| Crystal | System | Functional | Remark | Thermochemical threshold at 0 K [eV] |
|---|---|---|---|---|
| gas-phase dissociative ionization e⁻ + SnMe2(OH)2 → SnMe(OH)2⁺ + CH3 + 2 e⁻ | - | PBE0-D3(BJ)//ωB97X-D3(BJ) | not checked against measurements | 10.01 |
| the gas-phase dissociative ionization e⁻ + WF → W⁺ + F + 2 e⁻ | - | r²SCAN-D4//ωB97X-D3(BJ) | not checked against measurements; includes a large, rough spin-orbit shift | 13.34 |
| electron-impact dissociative attachment of CHClI2 gas forming CHI2 and Cl⁻ | - | PBE0-D3(BJ)//ωB97X-D3(BJ) | not checked against measurements | -0.47 |
| gas-phase DI channel e⁻ + RuH2 → 2e⁻ + RuH⁺ + H | - | B2GP-PLYP-D3(BJ)//ωB97X-D3(BJ) | not checked against measurements; a ground state's spin is unsure | 10.72 |
| the gas-phase dissociative ionization e⁻ + HNMe2 → NMe2 + H⁺ + 2 e⁻ | parent molecule: dimethylamine | r²SCAN-D4//ωB97X-D3(BJ) | - | 17.29 |
| the gas-phase dissociative ionization e⁻ + Ta(OEt)2 → Ta(OEt) + OEt⁺ (rearranged) + 2 e⁻ | - | ωB97M-V//ωB97X-D3(BJ) | not checked against measurements; a ground state's spin is unsure | 11.67 |
| gas-phase dissociative electron attachment e⁻ + AuMe2(PMe3) → AuMe2⁻ + PMe3 | - | ωB97M-V//ωB97X-D3(BJ) | not checked against measurements | -1.60 |
| the gas-phase dissociative electron attachment e⁻ + SiH2(OSiMe3) → SiH2⁻ + OSiMe3 | - | PBE0-D3(BJ)//ωB97X-D3(BJ) | not checked against measurements | 3.29 |